Simulation summary

SOCl2/Rh(111), clean surface (coverage 1.01 per nm², intact) was studied in r2SCAN+rVV10 (remark: at best metastable, as a reacted form is lower in r2SCAN+rVV10), where its deformation energy of the surface equals 0.12 eV, its molecular deformation energy on adsorption equals 0.20 eV, its interaction term of the adsorption energy, with adsorbate and surface in their deformed geometries equals -1.91 eV, its change in nonlocal dispersion energy on adsorption equals -0.46 eV, its ZPE change on adsorption equals 0.00 eV and its harmonic wavenumber of the highest-frequency adsorbate mode equals 1009 cm⁻¹. Within r2SCAN+rVV10, lone nickel adatom on suspended monolayer 1H-MoS2 with one oxygen dopant replacing an S atom of the upper face (at the transition state for passing through) is found to have a z coordinate relative to the sheet's mid-plane of -0.02 Å, a Bader charge of Ni of 0.27 e, a m_Hirshfeld(Ni) of 0.00 μB, a net spin moment of 0 μB, a closest Ni–Mo distance of 2.17 Å and a closest Ni–S distance of 2.37 Å. Within HSE06 on r2SCAN+rVV10 geometries, non-polar orthorhombic (Pbcn) Hf0.5Zr0.5O2 with Sc on 6.25% of the cation sites and compensating vacancies on 1.56% of the O sites (stress-free, one quasi-random Hf15Zr15Sc2O63 cell) (remark: not checked against measurements) is found to have an energy above the polar orthorhombic phase (Pca2_1) of 42.5 meV per formula unit. Dimethylbis(methylcyclopentadienyl)hafnium adsorbed on amorphous TiO2 with 4.1×10¹⁴ OH/cm² (1.46 nm² cell) was studied in ωB97M-V//r2SCAN+rVV10 (remark: not checked against measurements; one patch of a glass that a learned potential made), where its adsorption energy for molecular (undissociated) adsorption, negative if favorable equals -1.31 eV. Within ωB97X-D3(BJ), the reactant complex of the gas-phase protolysis MoO2Cl2 + CH3CH(CH3)OH → MoO2(CH3CH(CH3)O)Cl + HCl (singlet) is found to have a r(Mo–Cl) of the scissile bond of 2.34 Å, a Mayer bond order for the molybdenum–chlorine bond that undergoes cleavage in the reaction of 0.88, a r(H–O) of the scissile bond of 0.97 Å, a Mayer bond order for the hydrogen–oxygen bond that undergoes cleavage in the reaction of 0.93, a r(Mo–O) for the bond made in the reaction of 2.27 Å and a Mayer bond order (MBO) of the Mo–O bond created during the reaction of 0.30. MoCl5 on the (110) surface of molybdenum precovered with 10.7 oxygen atoms per nm² (1.12 nm² cell) was studied in r2SCAN+rVV10//rev-vdW-DF2 (remark: the same calculation in rev-vdW-DF2 missed its lab check on clean surfaces; the layer rearranges into a higher form than its reference, and a lower one may exist; it may split as it lands; an adsorbed state may be short-lived; the layer has a lower arrangement that the search missed), where its weakening of adsorption relative to the clean surface (positive if weaker) equals 3.77 eV. An O atom (bonded to 1 In and 3 Zn; 3.39 Å from the defect) at an O vacancy (charge 0; the missing O was bonded to 1 Ga and 3 Zn; nearest metals Ga at 1.4 Å, Zn at 1.7 Å, Zn at 2.0 Å, Zn at 2.2 Å and In at 2.9 Å) in amorphous mixed oxide of indium, gallium and zinc in the atomic proportions 1:1:2 was studied in r2SCAN (remark: such values missed their lab check; a learned potential made the glass), where its electric quadrupole coupling constant C_Q of the O-17 nucleus equals -2.80 MHz and its asymmetry parameter η of the electric field gradient tensor equals 0.05. Within r2SCAN+rVV10, rutile TiO2 with 2 Ti replaced by Al and 1 oxygen vacancy in a supercell of 16 formula units (lowest arrangement found, (110) film strained 50% of the way to the lattice of IrO2, space group Cm, the ideal rutile cell's axes a ≤ b) (remark: not checked against measurements; the rutile cell can't hold a distortion that may lower it; for one orientation of the dopants) is found to have an a of 4.515 Å, a b-axis lattice constant of 4.515 Å, a unit-cell dimension c of 3.051 Å, a volume per f.u. of 31.09 Å3 and a largest absolute difference between a cell angle and 90° of 0.9 °. one Cr atom on free-standing pristine hexagonal bilayer SiO2 (where it lands, in a periodic sheet of 84 atoms) was studied in r2SCAN+rVV10, where its highest occupied molecular orbital (HOMO) energy with respect to the vacuum on the atom's side of the sheet equals -3.84 eV and its lowest unoccupied eigenvalue aligned to the electrostatic vacuum potential on the atom's side equals -2.53 eV. Ti(OEt)4 adsorbed on α-cristobalite SiO2(101) with 4.9 single silanols per nm² (coverage 0.61 per nm², intact) was studied in rev-vdW-DF2//r2SCAN+rVV10 (remark: the same calculation in r2SCAN+rVV10 missed its lab check; counts from the monomer, though the vapour can be largely dimers), where its adsorption energy, negative when adsorption is favourable equals -1.23 eV. Within LAK on r2SCAN geometries, an O atom (bonded to 1 In, 1 Ga and 1 Zn; 3.08 Å from the defect) at an O vacancy holding one H (charge -1; as H on metal; the missing O was bonded to 1 Ga and 2 Zn; nearest metals Zn at 1.6 Å, Ga at 1.7 Å, Zn at 2.1 Å, Zn at 2.8 Å and Zn at 3.7 Å) in InGaZnO4 in a low-density amorphous state at 5.24 g/cm³ (remark: such values missed their lab check; a learned potential made the glass; it may ionize in a larger cell; metals trap two of the electrons, and in HSE06 such forms are almost never as stable as charge +1) is found to have an electric quadrupole coupling constant C_Q of the O-17 nucleus of 3.94 MHz. Within scalar-relativistic Hartree-Fock, the Mg–K pair (neutral atoms, isolated) (lowest electronic state found, head-on collision, by centre-of-mass energy) (remark: not checked against measurements) is found to have an internuclear separation at closest approach for E = 1 eV of 2.786 Å, an internuclear separation at closest approach for E = 3 eV of 2.222 Å, an internuclear separation at closest approach for E = 10 eV of 1.628 Å, an internuclear separation at closest approach for E = 30 eV of 1.267 Å, an internuclear separation at closest approach for E = 100 eV of 0.912 Å and an internuclear separation at closest approach for E = 300 eV of 0.628 Å.